1. K2AsBr5 (C2), at the lattice parameters of K2SbBr5: r2SCAN+D3(BJ) mean clamped-ion dielectric constant 2.793, zero-frequency electronic refractive index (directional average) 1.671
2. Cu$_{4}$PdSn (F$\bar{4}$3m, cubic): HSE06 (remark: without LO-TO splitting) highest-frequency Γ mode without LO–TO splitting 316 cm⁻¹
3. zinc blende BeS: r2SCAN highest phonon frequency at q = 0 for the cell used in the calculation 660.6 cm⁻¹
4. AlN$_{2}$Nb$_{4}$Ru (P$\bar{6}$m2, hexagonal): PBEsol DOS near E$_{F}$ (about ±0.2 eV) 0.496 states/eV per atom, modulus of rigidity (Hill average) 107.2 GPa, Young's modulus E in the Hill approximation 277.3 GPa, elastic modulus C$_{11}$ 370.0 GPa, elastic modulus C$_{12}$ 120.5 GPa, elastic modulus C$_{13}$ 164.2 GPa
5. Zn2CdSe2Te (Cmc21): PBEsol (remark: doubtful) mean clamped-ion dielectric constant 7.984, zero-frequency electronic refractive index (directional average) 2.826
6. SrBi2S4 (R-3m): rVV10 (remark: without LO-TO splitting) highest-frequency Γ mode without LO–TO splitting 255 cm⁻¹
7. Ir$_{3}$Te$_{8}$ (R$\bar{3}$, rhombohedral): PET-OMAD-S (machine-learned potential) modulus of rigidity (Hill average) 51.24 GPa, Young's modulus E in the Hill approximation 126.6 GPa, elastic modulus C$_{11}$ 143.0 GPa, elastic modulus C$_{12}$ 45.69 GPa, elastic modulus C$_{13}$ 51.59 GPa, elastic modulus C$_{33}$ 134.2 GPa
8. Zr3IrRhNiAl3 (P-6): r2SCAN formation energy -0.88 eV/atom
9. A-type Y2O3 (P-3m1), +2.25% uniaxial strain along [1-100]: r2SCAN mean strain normal to the load axis -0.901 %
10. CdCo$_{3}$N (Pm$\bar{3}$m, cubic): LDA (remark: doubtful: it includes the strain energy of another functional's geometry) formation energy -0.12 eV/atom
11. Cd$_{4}$Mg$_{2}$S$_{3}$Se$_{3}$ (P3m1, trigonal), at 3 GPa: r2SCAN lowest zone-center optical phonon frequency (negative if imaginary) 21.82 cm⁻¹, mean clamped-ion dielectric constant 5.167, zero-frequency electronic refractive index (directional average) 2.273
12. La2RhZnC (P4/mmm): PET-MAD-S 1.6 (machine-learned potential) formation energy -0.44 eV/atom
13. Ag2ZnSiS4 (Pmn21), +2% biaxial strain in the (001) plane: r2SCAN cell volume per atom 21.3 Å^3/atom
14. Ca$_{2}$F$_{2}$S (I4/mmm, tetragonal): PBE0 cell volume per atom 16.6 Å^3/atom
15. InS$_{3}$Sb (Cmc2$_{1}$, orthorhombic), -1.2% axial strain in the [010] direction: PBEsol+D3(BJ) cell volume per atom 22.0 Å^3/atom
16. Al$_{2}$Au$_{2}$TiZr (C2/m, monoclinic): HSE06 cell volume per atom 17.3 Å^3/atom